First-principles data

compound	space group	system	theory	result
AgRbSe$_2$Zn	#12	In substitutional on Zn (In$_{\mathrm{Zn}}$), on 1 of 6 sublattice sites	DFT (LDA)	calculated widest gap near the Fermi level 1.016 eV; calculated gap between filled and empty levels 0.000 eV
PtSTe	Pm	Sb substituting for Te (site 1 of 4), 1 in 8	r²SCAN+D3(BJ)	density of states within about 0.4 eV of the Fermi level 0.246 states/eV per atom